gas-phase protolysis Rh(acac)3 + CH3OH → Rh(CH3O)(acac)2 + Hacac, Hacac: acetylacetone (enol), acac: acetylacetonate | ωB97M-V//ωB97X-D3(BJ) (remark: this method missed its lab check on activation energies; the saddle lies below the separated products) | activation enthalpy at 298 K relative to the separated reactants on the singlet surface: 68.1 kJ/mol
gas-phase reaction HfCp2Me2 + H2O → HfCpMe2(OH) + CpH | ωB97M(2)//PBE0-D3(BJ) (remark: not checked against measurements; the barrier from the reactants' complex may be much higher) | H_TS − ΣH(separated reactants) at 298 K, one step: 101.4 kJ/mol
gas-phase reaction Ru(chd)(CO)2 + Si(NH2)4 → RuH(NHSi(NH2)3)(chd)(CO)2, second reactant: a molecular model of an amino group; surface modeled: silicon nitride; chd: 1,3-cyclohexadiene | PW6B95-D3(BJ)//ωB97X-D3(BJ) (remark: not checked against measurements) | activation enthalpy at 298 K relative to the separated reactants on the singlet surface: 90.0 kJ/mol
gas-phase reaction Al(CH3CH(CH2)CH3)2Cp → Al(CH3CH(CH2)CH3)(CH3)Cp + CH3CHCH2 | RPBE//PBE0-D3(BJ) (remark: the same calculation in ωB97M-V missed its lab check on main-group barriers; a bond opens before this saddle, over an unknown barrier) | activation enthalpy ΔH‡ at 298 K, one step: 158.3 kJ/mol